Simulation summary

AlGaInP3 (P3m1, #156), +4.5% shear strain between [0001] and [11-20] by PBE → mean nearest-neighbour distance 2.404 Å, shortest center-to-vertex distance in the In coordination polyhedron 2.497 Å, longest In bond length in the first coordination shell 2.579 Å
rock salt MgSe (Fm-3m, #225) by vdW-DF-cx → Hill shear modulus 46.29 GPa, VRH Young's modulus 112.1 GPa, relative energy vs. the wurtzite polymorph -78.88 meV/atom, Poisson's ratio (Voigt–Reuss–Hill average) 0.211, v_L (polycrystal) 5.562 km/s
InS, sheet, on the lattice of InSe by LDA → lowest zone-center optical phonon frequency (negative if imaginary) 43.49 cm^-1
MoNbSi4 (Amm2, #38) by PET-MAD-S 1.6 (machine-learned potential) (remark: doubtful: it relaxed to a cell whose proportions differ from the given one's by over 8%) → heat of formation -0.30 eV per atom